## monoclinic zinc metasilicate in C2/m, no. 12, neutral silicon vacancy, 30 atoms/cell
DFT-LDA results
calculated widest gap near the Fermi level: 2.404 eV
calculated gap between filled and empty levels: 0.000 eV

## rhombohedral CoAl4 in R-3m, no. 166, (10-11) surface, 9.8 Å thick film
PW91 results
remark: doubtful: it includes the strain energy of another functional's geometry
surface energy: 1.13 J/m²

## tetragonal TaSTe in I-4m2, no. 119, neutral sulfur vacancy, 24-atom supercell, elemental reference states
r²SCAN results
formation energy: 3.74 eV

## Cd5S3Se2 in Cm, As substituting for Se (site 1 of 2), 1 in 6
GGA-PBEsol results
lattice constant a: 7.216 Å
lattice constant b: 4.169 Å
lattice constant c: 17.37 Å
mean distance from the doped site to its 4 nearest neighbours: 2.564 Å
change in volume per atom: -0.163 %

## tetragonal InAl2As3 in I-4m2, no. 119, (100) surface, 6.1 Å thick film
revPBE results
ionization energy: 4.91 eV

## orthorhombic CuAgCr2Ti2S8 in Imm2, no. 44
GGA-PBEsol results
formation energy: -0.90 eV per atom

## Si2CGe in I-42d, As substituting for Ge, 1 in 8
r²SCAN results
lattice constant a: 4.991 Å
lattice constant c: 9.535 Å
mean distance from the doped site to its 4 nearest neighbours: 2.394 Å
change in volume per atom: -0.351 %

## orthorhombic SnHfS3 in Pnma, no. 62, (010) surface, 5.5 Å thick film
HSE results
electron affinity: 3.89 eV

## hexagonal HfTaN2 in P-6m2, no. 187, neutral interstitial nitrogen, 36-atom supercell, elemental reference states
PET-OMAD-S (machine-learned potential) results
formation energy: 3.61 eV

## cubic CaZn3F8 in Pm-3m, no. 221
GGA-PBEsol results
formation energy: -2.58 eV per atom

## orthorhombic HfTiNbN3 in Imm2, no. 44
PET-OMat-S (machine-learned potential) results
volume: 10.9 Å³ per atom

## trigonal Al5GaP3As3 in P31m, no. 157
GGA-PBE results
volume: 22.2 Å³ per atom